| Formula | Space group | System | Functional | Remark | Result |
|---|---|---|---|---|---|
| amorphous HfO2 with 6.7 F atoms/nm² | - | surface F atom (bonded to Hf; 1.7 Å below the adsorbate-free surface's top heavy atom) beside intact adsorbed AsH3, 0.84 nm⁻² coverage | PBEsol ΔSCF on r²SCAN+rVV10 geometries | its lab check passed, but had no case like this; one small patch, and a learned potential made the glass; the surface is metastable, as it has a lower form; a bond of the surface opens | core-level F 1s binding energy (from the vacuum level of the adsorbate-free surface, calibrated to one measured line) 690.31 eV |
| amorphous In-Ga-Zn oxide (In:Ga:Zn = 2:1:3) | - | O atom (bonded to 1 In and 3 Zn at 1.93 to 2.11 Å), defect-free, quenched sample 3 | r²SCAN | such values missed their lab check; a learned potential made the glass | quadrupole coupling C_Q of ¹⁷O 2.23 MHz; field-gradient asymmetry η 0.64 |
| α-quartz SiO2(10-10) with 7.6 vicinal silanols per nm² | - | etch step (*O)2Si(OH)2 + H2O(g) → (*O)Si(OH)3 + *OH (H2O breaking the Si-O back bond; once the site has reacted with 1 H2O), 1.31 nm² cell | r²SCAN+rVV10 | charges from the smooth valence density | total Bader charge of the atoms that came from the gas (at the transition state) -0.05 e; total Bader charge of the atoms that came from the gas (with the products adsorbed) -0.12 e |
| hydroxylated α-Al2O3(0001) with a bridging OH density of 15.3 nm⁻² | - | band of the symmetric Si-Cl stretch of Cl bonded to Si (mixed with the motion of the slab's own bonds; skeletal bend at Al bonded to six O; one mode per cell) at the reacting site after the step O-H* + Si(nPr)Cl3 → O-Si(nPr)Cl2* + HCl, cell area 1.4 nm² | rev-vdW-DF2 | the product may have lower forms | mean length of the stretching bonds 2.123 Å |
| 4H-SiC | P63mc | Mn on Si's site, 4H polytype, quasi-cubic (k) Si site, charge -1, 4 unpaired electrons | GGA-PBEsol | its small supercell probably lowers the symmetry; rough, as its electronic state depends on the k-points; rough, as an atom is too loosely held to be harmonic; sensitive to a small gap between the defect's levels | on-site force constant of Mn (softest direction) 10.2 eV/Å²; on-site force constant of Mn (intermediate direction) 18.9 eV/Å²; on-site force constant of Mn (stiffest direction) 19.6 eV/Å² |
| clean Si0.75Ge0.25(001)-2×1, strained to the lattice of Si (−1.0%) | - | reaction Ga (adatom) + Si (top layer) → Ga (top layer) + Si (adatom) (an adatom's exchange into the top layer), 2.36 nm² cell | transition-state theory on rev-vdW-DF2//r²SCAN+rVV10 | not checked against measurements; a bare dimer is flat rather than buckled in some state; its electronic state is in doubt; one random arrangement of the alloy | log10 of the rate constant of crossing the barrier in s⁻¹ (400 °C) 2.4; log10 of the rate constant of crossing the barrier in s⁻¹ (600 °C) 4.7; log10 of the rate constant of crossing the barrier in s⁻¹ (800 °C) 6.2; log10 of the rate constant of crossing the barrier in s⁻¹ (1000 °C) 7.3 |
| AlH3 on the Al-terminated (10-11) surface of Ni2Al3 | - | - | rev-vdW-DF2 | this method missed its lab check on binding energies | harmonic free energy of adsorption at 10 Pa (200 °C) -1.09 eV; harmonic free energy of adsorption at 10 Pa (300 °C) -0.84 eV; harmonic free energy of adsorption at 10 Pa (400 °C) -0.58 eV |
| CH3CH(CH3)OH(ads) on Rh(111) with an initial acetylacetonate coverage of 1.9 per nm² | - | 1.57 nm² cell, acac: acetylacetonate | rev-vdW-DF2 | - | shortest bond from adsorbate O to surface Rh 2.18 Å; C-C bond length within the adsorbate 1.52 Å; C-O bond length within the adsorbate 1.46 Å |
| elemental silicon | - | Sn–Te complex (SnSi–TeSi), charge +1, spin 1/2, about C3v symmetry, nucleus: Si with 4 Si at 2.35 to 2.36 Å, 4.47 Å from the atom with the most spin, mean of 3 alike | HSE | probably depends on the cell's size | net spin on the atom (in its Voronoi cell) 0.002 electrons; net s spin on the atom (in its PAW sphere) 0.002 electrons |
| clean m-ZrO2 (001) surface | - | etch step *ZrCl + HCl(g) → *ZrCl-Cl + H (on 1 O), where Cl is shared with Zr (HCl splitting its H-Cl bond; once the site has reacted with 1 HCl), 1.07 nm² surface cell | r²SCAN+rVV10 | the surface is metastable, as it has a lower form | highest occupied level of the slab (before the step, relative to vacuum) -7.33 eV; lowest unoccupied level of the slab (before the step, relative to vacuum) -3.42 eV; change in the cell's outward dipole (with the products adsorbed, from the surface before the step) 0.02 e Å |
| amorphous In-Ga-Zn-O (In:Ga:Zn = 1:4:1) | - | O atom (bonded to 3 Ga; 2.94 Å from the defect) at an O vacancy (charge 0; the missing O was bonded to 3 Ga; nearest metals Ga at 2.2 Å, Ga at 2.3 Å, Ga at 2.3 Å, Zn at 2.8 Å and Ga at 3.1 Å) | r²SCAN | not checked against measurements; a learned potential made the glass; includes a lasting rearrangement of the glass; with the core hole its sign may differ | initial-state O 1s binding-energy shift (relative to its element's mean in the defect-free film) 0.11 eV; initial-state O 1s binding-energy shift (relative to the same atom without the defect) -0.02 eV |
| gaseous Sn(CH2Ph)Cl3 | - | name: (benzyl)trichlorotin | G0W0@ωB97X-D3(BJ)//ωB97X-D3(BJ) | not checked against measurements | binding energy of occupied level 14 (counted from the highest, with levels of like energy grouped) 17.4 eV; binding energy of occupied level 15 (counted from the highest, with levels of like energy grouped) 19.5 eV; binding energy of occupied level 16 (counted from the highest, with levels of like energy grouped) 20.1 eV; binding energy of occupied level 17 (counted from the highest, with levels of like energy grouped) 22.3 eV; binding energy of occupied level 18 (counted from the highest, with levels of like energy grouped) 23.8 eV; binding energy of occupied level 19 (counted from the highest, with levels of like energy grouped) 24.7 eV |
| m-Hf0.5Zr0.5O2 (001) slab in vacuum (P21/c, 6 cation layers) | - | Hf/Zr planar ordering, 2×1 surface supercell, bare, 2 La_Hf and 1 V_O per 53 Å² cell, dopants in the outermost cation layer at the face that was at the lower vacuum level before doping | r²SCAN on r²SCAN+rVV10 geometries | the same calculation in r2SCAN+rVV10 missed its lab check; includes a lasting rearrangement of the host | segregation energy from the film's middle (negative if favorable) -1.267 eV per La |
| the reaction Ru(CH3)Cp(CO)2* + H* → Ru(CH3)(CO)2* + CpH* on Ru(0001) | - | - | harmonic transition-state theory on optB88-vdW//rev-vdW-DF2 | the same calculation in rev-vdW-DF2 missed its lab check on barriers; a ligand is bound by another atom than usual; only an estimate, as no saddle converged | log10 of the backward rate constant in s⁻¹ (300 °C, per site at unit coverages) 2.7 |
| fluorinated wurtzite ZnO(0001), with 5.6 bridging F per nm² | - | C atom (in C3H9Si; bonded to 3 H and Si; one of 3 alike) of reacted SiMe3Cl (split into C3H9FSi (with F from the slab, with no bond to the surface) and Cl (on Zn)), coverage 0.92 per nm² | r²SCAN ΔSCF on r²SCAN+rVV10 geometries | not checked against measurements; the slab has an unscreened polarization field; other products may be lower | core-level C 1s binding-energy shift (relative to C bonded to 3 H and Si in gaseous SiMe3Cl) -0.26 eV; initial-state part of the C 1s shift (relative to C bonded to 3 H and Si in gaseous SiMe3Cl) 0.58 eV; final-state (screening) part of the C 1s shift (relative to C bonded to 3 H and Si in gaseous SiMe3Cl) -0.84 eV |
| amorphous In-Ga-Zn-O (In:Ga:Zn = 2:1:2) | - | O atom (bonded to 2 Ga and 1 Zn; 3.03 Å from the defect) at interstitial H (charge -1; as a hydroxyl; nearest metals Ga at 2.3 Å, Ga at 2.5 Å, Ga at 2.6 Å, Zn at 2.6 Å and In at 2.6 Å) | LAK on r²SCAN geometries | such values missed their lab check; a learned potential made the glass; metals trap two of the electrons, and in HSE06 such forms are almost never as stable as charge +1; includes a lasting rearrangement of the glass | quadrupole coupling C_Q of ¹⁷O 5.08 MHz |
| sinoite (disilicon dinitride oxide) | - | B–P complex (BSi–PSi), charge 0, C1 symmetry, atom: the defect's B, with 3 N as neighbours | r²SCAN | - | single-atom (Einstein) wavenumber (stiffest axis, with all other atoms held) 965 cm-1; single-atom (Einstein) wavenumber (middle axis, with all other atoms held) 955 cm-1; single-atom (Einstein) wavenumber (softest axis, with all other atoms held) 517 cm-1 |
| amorphous In-Ga-Zn-O (In:Ga:Zn = 10:1:1) | - | O atom (bonded to 3 In; to 4 In without the defect; 2.92 Å from the defect) at an O vacancy (charge +2; the missing O was bonded to 3 In and 1 Ga; nearest metals Ga at 2.2 Å, In at 2.3 Å, In at 2.8 Å and Ga at 3.9 Å) | r²SCAN | not checked against measurements; a learned potential made the glass; includes a lasting rearrangement of the glass; without the cell's charged background, about 0.2 eV higher per unit of positive charge; with the core hole its sign may differ | initial-state O 1s binding-energy shift (relative to its element's mean in the defect-free film) -0.07 eV; initial-state O 1s binding-energy shift (relative to the same atom without the defect) -0.02 eV |
| Cu | Fm-3m | cleavage through a sheet of Sn on Cu sites in the (111) plane, 6.03 Sn per nm² or 1 per 3 primitive cells of the plane, neutral cell, cut between atomic planes 2.06 Å apart | r²SCAN | - | rigid separation energy (at a rigid opening of 2.2 Å) 1.769 J/m²; rigid separation energy (rigidly separated, far apart) 1.933 J/m² |
| gas-phase dissociation ScCl2(NMe2) → ScCl(NMe2) + Cl | - | - | PBE0-D3(BJ)//ωB97X-D3(BJ) | not checked against measurements | bond dissociation energy at 0 K 5.32 eV |
| [Ce(C3H2O4)2(OH)(H2O)2]2- (solvent: water) | - | distorted pentagonal bipyramidal, doublet, ligand bound by 4 carboxyl O; ligand, in any protonation state: malonate | B3LYP-D4/C-PCM with no outer waters | - | shortest bond length from Ce to the ligand's carboxyl O 2.456 Å; longest bond length from Ce to the ligand's carboxyl O 2.511 Å; bond length from Ce to hydroxide 2.234 Å; shortest bond length from Ce to water 2.647 Å; longest bond length from Ce to water 2.712 Å |
| Mn on the Si site at the coincidence interface between B20 CoSi(001) and Ti-terminated TiN(111) | - | solute coverage 1 atom per 1.15 nm², 6:15 coincidence cell, 0° rotation, TiN strained 1.5% and -2.4% | r²SCAN | not checked against measurements; an idealized interface, with no sites tried inside the TiN; r2SCAN probably overstates its magnetism; the host has moments that may be an artifact; the interface was relaxed in a higher electronic state; the conductor would break within itself first | free-surface segregation energy from a substitutional site in bulk CoSi (negative if bound) (solute on the CoSi fracture surface) -0.34 eV |
| hydroxylated bixbyite In2O3(111), with 3.4 bridging OH per nm² | - | C atom (in C5H7O2; bonded to 3 H and C; one of 2 alike) of reacted acetylacetone (enol) (split into C5H7O2 (on In) and H (on O)), coverage 0.56 per nm² | HSE06 ΔSCF on r²SCAN+rVV10 geometries | not checked against measurements; other products may be lower | core-level C 1s binding-energy shift (relative to C bonded to 3 H and C in gaseous Hacac, a mean over 2 such atoms) -1.64 eV |
| MgO | Fm-3m | Na on Mg's site next to a vacancy of O, charge 0, spin 1/2, about C4v symmetry, nucleus: Na with 5 O at 2.21 to 2.22 Å, part of the defect, 4.27 Å from the atom with the most spin | PBEsol on HSE06 geometries | the isotropic part lacks core polarization | isotropic ²³Na hyperfine coupling a 44.2 MHz; axial ²³Na hyperfine coupling b (A∥ = a + 2b) 6.29 MHz |
| tetragonal rutile tin(IV) oxide | - | Os atom occupying a Sn lattice site (OsSn), charge +3, spin 1/2, about D2h symmetry, nucleus: O with 3 Sn at 2.04 to 2.12 Å, 3.76 Å from the atom with the most spin, mean of 4 alike | PBEsol on HSE06 geometries | - | isotropic ¹⁷O hyperfine coupling a -11.5 MHz; axial ¹⁷O hyperfine coupling b (A∥ = a + 2b) -4.22 MHz; quadrupole coupling eQVzz/h of ¹⁷O 6.99 MHz; net spin on the atom (in its Voronoi cell) 0.026 electrons |
| gas-phase reaction between MoO2Cl2 and N2H4 yielding the addition product MoO(NH2NH)(OH)Cl2 | - | - | ωB97M-V//ωB97X-D3(BJ) | not checked against measurements | reaction enthalpy at 298 K -45.0 kJ/mol; Gibbs energy of reaction at 100 °C and 1 bar 21.3 kJ/mol; Gibbs energy of reaction at 200 °C and 1 bar 38.9 kJ/mol; Gibbs energy of reaction at 300 °C and 1 bar 56.2 kJ/mol; Gibbs energy of reaction at 400 °C and 1 bar 73.2 kJ/mol |
| columnar-ordered Y-substituted wurtzite AlN (Y on 16.7% of cation sites, filled columns parallel to the c axis) | - | homogeneous ferroelectric switching via the layered hexagonal (h-BN-like) state, Al40Y8N48 supercell, zero external stress | HSE06 on r²SCAN+rVV10 geometries | - | calculated band gap (at the transition state) 2.74 eV |
| Zn-doped 3C-SiC (F-43m) with 3.12% of the Si sites substituted (1.5×10²¹ cm⁻³) | - | periodic neutral impurities, r2SCAN lattice of the undoped host, spin-orbit coupling neglected | LAK on r²SCAN geometries | not checked against measurements; its carriers are neither clearly free nor bound; the valence band edge is ill-defined | calculated mean energy of the lowest minority-spin impurity band in the gap (above the valence band edge) 0.20 eV; calculated bottom of the lowest minority-spin impurity band in the gap (above the valence band edge) 0.00 eV; calculated top of the lowest minority-spin impurity band in the gap (above the valence band edge) 0.66 eV; filling of the lowest minority-spin impurity band in the gap 92 %; share on Zn of the lowest minority-spin impurity band in the gap 19 %; share on Zn's neighbors of the lowest minority-spin impurity band in the gap 42 % |
| a-Ta2O5 (4.7 OH/nm²) | - | reaction O-H* + O-Hf(C5H5)(NMe2)2* → (O)2Hf(C5H5)(NMe2)* + HNMe2 (later ligand exchange; following O-H* + HfCp(NMe2)3 → O-Hf(C5H5)(NMe2)2* + HNMe2; the grafted Hf is bonded to one O of the surface), 1.27 nm² supercell | r²SCAN+rVV10 | one patch of a glass that a learned potential made; the starting surface has a lower form | length of the new Hf-O bond in the product 1.94 Å |
| CuCl(110) surface | - | reaction Cu* + Cl* + Hacac(g) → Cu vacancy + Cu(acac)(g) + HCl(g) at a top Cu atom (originally bonded to 3 Cl), 1.60 nm² surface cell | RPBE//r²SCAN+rVV10 | r2SCAN+rVV10 missed its lab check on which materials etch; the whole slab distorted, so it may not be the real surface | overall reaction energy per atom removed 1.92 eV |
| vapor-phase ligand metathesis of W(CH3)6 with Zn(C2H5)2 giving W(C2H5)(CH3)5 and Zn(C2H5)(CH3) | - | - | transition-state theory with Eckart tunneling on ωB97M-V//ωB97X-D3(BJ) | not checked against measurements; overstated, as the saddle lies below the reactants | log10 of the reaction probability per collision (100 °C, high-pressure limit) -9.2; log10 of the reaction probability per collision (200 °C, high-pressure limit) -9.0; log10 of the reaction probability per collision (300 °C, high-pressure limit) -8.8; log10 of the reaction probability per collision (400 °C, high-pressure limit) -8.6 |
| polar orthorhombic Hf0.5Zr0.5O2 (space group Pca2_1) with 3.12% of the cations replaced by Y and 1.56% of the anions replaced by F | - | all stresses relaxed to zero, one SQS model Zr16Hf15YO63F, homogeneous (not domain-wall) switching with polar and spacer layers swapped | HSE06 on r²SCAN+rVV10 geometries | another path to the same state is lower | calculated band gap (at the transition state) 6.26 eV |